Simulation summary

monoclinic Mg2Zn3Ga2 in C2/m
functional: r²SCAN
reflectance at 450 nm: 78 %
reflectance at 550 nm: 68 %
reflectance at 633 nm: 67 %
reflectance at 650 nm: 67 %

orthorhombic Ca3Pt3In in Cmcm
functional: r²SCAN
reflectance at 450 nm: 41 %
reflectance at 550 nm: 46 %
reflectance at 633 nm: 51 %
reflectance at 650 nm: 52 %

orthorhombic TaNbPd2 in Pmmm
functional: r²SCAN
reflectance at 450 nm: 48 %
reflectance at 550 nm: 64 %
reflectance at 633 nm: 69 %
reflectance at 650 nm: 69 %

orthorhombic MoCuAl2 in Cmmm
functional: r²SCAN
reflectance at 450 nm: 51 %
reflectance at 550 nm: 53 %
reflectance at 633 nm: 53 %
reflectance at 650 nm: 54 %

tetragonal V3Cr2Rh in P4/mmm
functional: r²SCAN
reflectance at 450 nm: 59 %
reflectance at 550 nm: 58 %
reflectance at 633 nm: 58 %
reflectance at 650 nm: 57 %

cubic Ba3Au4In4 in I-43m
functional: r²SCAN
reflectance at 450 nm: 54 %
reflectance at 550 nm: 53 %
reflectance at 633 nm: 46 %
reflectance at 650 nm: 46 %

triclinic C22H16AgN2O8S8 in P-1
functional: r2SCAN+rVV10
reflectance at 450 nm: 14 %
reflectance at 550 nm: 12 %
reflectance at 633 nm: 9 %
reflectance at 650 nm: 8 %

cubic Ca6Al2NF in Fm-3m
functional: r²SCAN
reflectance at 450 nm: 43 %
reflectance at 550 nm: 32 %
reflectance at 633 nm: 29 %
reflectance at 650 nm: 29 %